DFT results

According to PBEsol on rescaled r2SCAN geometries, the bound S–vacancy pair, with the vacancy on the Ru site, in Ru₂Al₃ in I4/mmm, tetragonal (S coordinated by 4 Ru and 5 Al, one Al displaced from its site onto the Ru sublattice, vacancy formation energy included, S from H₂S with H₂ as by-product, removed Ru referenced to elemental Ru) (remark: not checked against measurements) has a solution energy (without zero-point energy) of 1.21 eV and a solution energy (with zero-point energy from r2SCAN) of 1.14 eV.
At the r2SCAN+rVV10 level, antipolar orthorhombic Pbca ZrO₂ with a gadolinium cation fraction of 12.5% and a compensating oxygen-vacancy concentration of 3.12% of O sites (-2% biaxial strain relative to the polar phase's (001) plane, lowest-energy orientation for this phase, one Zr₂₈Gd₄O₆₂ SQS cell) shows a mean Bader charge of Gd of 2.20 e, a mean Bader charge of Zr of 2.68 e and a mean Bader charge of O of -1.35 e.
At the hybrid DFT (HSE06) level, Ru on the Al site in alpha-Al₂O₃ (charge +2, spin 3/2, about C3 symmetry, nucleus: Al with 6 O at 1.84 to 1.96 Å, 3.33 Å from the atom with the most spin, mean of 3 alike) shows a quadrupole coupling eQVzz/h of ²⁷Al of -2.33 MHz, a field-gradient asymmetry η of 0.73, a net spin on the atom (in its Voronoi cell) of 0.004 electrons, a net s spin on the atom (in its PAW sphere) of 0.001 electrons, a net p spin on the atom (in its PAW sphere) of 0.002 electrons and a net d spin on the atom (in its PAW sphere) of 0.002 electrons.
At the HSE06-D3(BJ)//r2SCAN+rVV10 with a ωB97M-V cluster correction level, the etch step (*O)3Si(OH) + H2O(g) → (*O)2Si(OH)2 + *OH (H2O breaking the Si-O back bond) on α-quartz SiO2(10-10) with 7.6 vicinal silanols per nm² (1.31 nm² cell) (remark: not checked against measurements) shows an adsorption energy before reaction (negative if bound) of -0.61 eV and a reaction energy (from the separated reactants to the product) of 0.15 eV.
According to DD-r2SCAN, the Sr-Ta pair (Sr(Hf)–Ta(Hf)) in o-HfO₂ in Pca2₁, orthorhombic (ground-state structure at each charge state q) (remark: the supercell may bias an open shell's anisotropy; not checked against measurements) has a slope of the formation energy with tensile biaxial strain in the (001) plane (charge -2, Fermi level at the valence band top) of -248 meV/% and a slope of the formation energy with tensile strain under uniaxial stress along [100] (charge -2, Fermi level at the valence band top) of -21 meV/%.
At the transition-state theory on RPBE//r2SCAN+rVV10 level, the etch step (*Ge)(*GeH)2Ge(OH) + H2O(g) + H2O(g) → (*Ge)(*GeH)Ge(OH)2 + *GeH2 + H2O(g) (H2O breaking the Ge-Ge chain bond, with a second H2O as the proton's relay) on slab of Ge(110) whose top-layer atoms are each capped with one H (supercell cross-section 1.36 nm²) (remark: r2SCAN+rVV10 missed its lab check on barriers; a lower path may exist) shows a log10 of the rate constant of crossing the barrier in s⁻¹ (from the adsorbed state, 25 °C) of -32.4 and a log10 of the rate constant of crossing the barrier in s⁻¹ (from the adsorbed state, 250 °C) of -13.7.
According to HSE06 on r2SCAN geometries, an O atom (neighbours Ga at 1.85 Å (which has 4 O), Ga at 1.90 Å (4 O), Zn at 1.94 Å (4 O); 2.88 Å from the defect) at an O vacancy (charge +2; the missing O was bonded to 1 Ga and 3 Zn; nearest metals Zn at 2.1 Å, Ga at 2.3 Å, Zn at 2.5 Å, Zn at 2.7 Å and Zn at 2.9 Å) in amorphous Ga-Zn oxide (Ga:Zn = 1:2) (remark: such values missed their lab check; a learned potential made the glass; includes a lasting rearrangement of the glass) has a quadrupole coupling C_Q of ¹⁷O of 6.42 MHz and a field-gradient asymmetry η of 0.69.
At the rev-vdW-DF2 level, an ordered monolayer of the sulfonic acid C18H38O3S (R-SO3H → RSO3* + ½ H2, R = octadecyl) on pristine Ag(111) (1-molecule cell, 4.63 molecules/nm²) (remark: not checked against measurements) shows a reaction energy per molecule (from the uncoated surface and the gas, negative if favourable) of -2.25 eV, a reaction energy per area (from the uncoated surface and the gas, negative if favourable) of -10.4 eV/nm² and a work function of the uncoated surface of 4.77 eV.